Simulation summary

[r²SCAN] (10-10) BaMg6Zn4 surface (#187): surface energy per unit area = 0.74 J/m²